{"compound": "ScRuNiIn", "space_group": "F-43m", "method": "DFT-HSE06", "formation enthalpy [eV per atom]": -0.52}
{"compound": "Ti2Mo", "space_group": "I4/mmm", "method": "DFT-PBEsol", "formation enthalpy [eV per atom]": -0.06}
{"compound": "RuIrGa2 intermetallic", "space_group": "Fm-3m, #225", "method": "r2SCAN+rVV10", "remark": "doubtful: it includes the strain energy of another functional's geometry", "formation enthalpy [eV per atom]": -0.49}
{"compound": "AuIn2 intermetallic", "space_group": "I4/mcm, #140", "method": "DFT-HSE06", "formation enthalpy [eV per atom]": -0.18, "expt.": "AuIn2 (Fm-3m): formation enthalpy -18 kcal/mol, or -0.26 eV/atom (298.15 K)"}
{"compound": "Pd9AlSn2", "space_group": "P-3m1", "method": "SCAN", "remark": "doubtful: it includes the strain energy of another functional's geometry", "formation enthalpy [eV per atom]": -0.53}
{"compound": "NaMgAs", "space_group": "F-43m", "method": "DFT-r2SCAN", "formation enthalpy [eV per atom]": -0.72}
{"compound": "Zn2Si2PAs3", "space_group": "C2, #5", "method": "MACE-MPA-0+D3(BJ) (machine-learned potential)", "formation enthalpy [eV per atom]": -0.20}
{"compound": "MgY2ScO (magnesium yttrium scandium oxide)", "space_group": "P4/mmm, #123", "method": "DFT-HSE06", "formation enthalpy [eV per atom]": -1.25}
{"compound": "InMoO4F", "space_group": "C2/m, #12", "method": "DFT-r2SCAN", "formation enthalpy [eV per atom]": -2.18}
{"compound": "CuAgHgSnSe2Te2", "space_group": "C2, #5", "method": "DFT (LDA)", "remark": "doubtful: it includes the strain energy of another functional's geometry", "formation enthalpy [eV per atom]": -0.13}
{"compound": "Nb2As (niobium arsenide)", "space_group": "I4/mmm, #139", "method": "DFT-PBEsol", "formation enthalpy [eV per atom]": -0.47}
{"compound": "Ca2AgSn", "space_group": "P4/mmm", "method": "DFT-r2SCAN", "formation enthalpy [eV per atom]": -0.51}
{"compound": "ZrTiHfN3", "space_group": "Imm2", "method": "DFT-r2SCAN", "formation enthalpy [eV per atom]": -1.89}
{"compound": "Cu6AlGe (copper aluminum germanide)", "space_group": "P-6m2, #187", "method": "DFT-PBEsol", "formation enthalpy [eV per atom]": -0.10}
{"compound": "YInSSe", "space_group": "R3m", "method": "DFT-PBEsol", "formation enthalpy [eV per atom]": -1.35}
{"compound": "Y3CuZn3Si2 (yttrium copper zinc silicide)", "space_group": "P-62m, #189", "method": "r2SCAN+rVV10", "remark": "doubtful: it includes the strain energy of another functional's geometry", "formation enthalpy [eV per atom]": -0.64}